At the GGA-PBEsol level, LiAgAl2Se4 (I-4) (lattice fixed to that of LiAgGa2Se4) shows a bulk modulus of 47 GPa.

According to r2SCAN meta-GGA, TiTaGe (P4/nmm) (on the lattice of HfTaGe) has a mean distance to the nearest neighbour of 2.710 Å and a mean distance from the Ti site to its 5 nearest neighbours of 2.765 Å.

According to r²SCAN+rVV10, Hf2Sn3S4Se6 (P3m1) ((0001)-plane biaxial strain: +1.5%, cell clamped out of plane) has an electron effective mass of 0.55 electron masses.

At the GGA-PBEsol level, pyrite-type GeN2 (Pa-3) (-2% uniaxial strain along [111]) (remark: doubtful) shows a hole mass (harmonic mean over directions) of 0.487 m_e.

According to SevenNet-l3i5 (machine-learned potential), Co6BSnPb (P42/mmc) has a volume of 12.4 Å³ per atom.

At the HSE06 hybrid DFT level, Hf6CoGa2 (P-62m) (pressure: 8 GPa) shows a density of states within about 0.2 eV of the Fermi level of 0.750 states/eV per atom.

According to PET-OMat-S (machine-learned potential), SiNi3Ge2 (P3m1) has a volume of 13.6 Å³ per atom.

According to HSE06 hybrid DFT, Mg2CuGaSe4 (I-4) (at 6 GPa) has a calculated band gap of 2.61 eV.